| Crystal | Space group | System | Method | Result | experiment |
|---|---|---|---|---|---|
| orthorhombic CaTiO<sub>2</sub>(OH)<sub>2</sub> | Fdd2, #43 | - | r²SCAN+rVV10 | volumetric mass density 3.40 g cm⁻³; signed distance to the hull of all other phases (positive above) 70 meV per atom; E<sub>coh</sub> per atom 5.43 eV/atom | - |
| orthorhombic CaPtO<sub>2</sub>(OH)<sub>2</sub> | Fdd2, #43 | no spin | r²SCAN+rVV10 | volumetric mass density 6.49 g cm⁻³; E<sub>coh</sub> per atom 4.55 eV/atom | - |
| tetragonal CdSiAs<sub>2</sub> | P-4m2, #115 | - | r2SCAN meta-GGA | volumetric mass density 5.02 g cm⁻³; signed distance to the hull of all other phases (positive above) 98 meV per atom; E<sub>coh</sub> per atom 2.98 eV/atom | CdSiAs2 (chalcopyrite, I-42d): density = 5.12 g/cm³ (X-ray density, X-ray diffraction) |
| orthorhombic Ta<sub>5</sub>W<sub>2</sub>B<sub>12</sub> | Immm, #71 | - | DFT (PBE) | volumetric mass density 12.92 g cm⁻³; E<sub>coh</sub> per atom 7.57 eV/atom; Fermi-level density of states 0.30 per eV per atom | - |
| monoclinic S<sub>3</sub>O<sub>4</sub>Br<sub>6</sub> | C2, #5 | - | r²SCAN+D4 | volumetric mass density 3.15 g cm⁻³; signed distance to the hull of all other phases (positive above) 114 meV per atom | - |
| hexagonal CsLuO<sub>2</sub> | P6<sub>3</sub>/mmc, #194 | - | DFT (PBE) | volumetric mass density 7.81 g cm⁻³; signed distance to the hull of all other phases (positive above) 21 meV per atom; E<sub>coh</sub> per atom 5.35 eV/atom | CsLuO2 (phase not stated): density = 7.8 g/cm³ |
| SnCl4 | P21/c | - | r²SCAN+rVV10 | volumetric mass density 2.90 g cm⁻³; signed distance to the hull of all other phases (positive above) -355 meV per atom; E<sub>coh</sub> per atom 2.93 eV/atom | - |
| triclinic K<sub>3</sub>Mn<sub>2</sub>Pd<sub>2</sub>F<sub>12</sub> | P1, #1 | - | r²SCAN+U | volumetric mass density 3.85 g cm⁻³; Fermi-level density of states 0.035 per eV per atom | - |